compound & case & theory & remark & binding energy relative to 2 separated H interstitials 5.3 Å deep in amorphous In3GaZn2O8 (positive for binding), with the Fermi level at the a-In3GaZn2O8 VBM [eV] & EB (bound if positive) relative to 2 separate interstitial H atoms at 5.3 Å in a-In3GaZn2O8, for EF = E_midgap(a-In3GaZn2O8) [eV] & binding energy (positive if bound) relative to 2 separate atoms of interstitial H 5.3 Å into the amorphous In3GaZn2O8, Fermi level at the CBM of amorphous In3GaZn2O8 [eV] \\
\hline
an O vacancy with added 2 H near the interface of amorphous Al2O3 on amorphous In3GaZn2O8 & 6.7 Å into the amorphous In3GaZn2O8 from interface 2 & HSE & one site in one model; the defect moves or rebonds away from this site; a lower structure may be missing; the passivant doesn't stay bonded at the defect; an unsure charge correction; not checked against measurements & -2.02 & -2.02 & -2.02 \\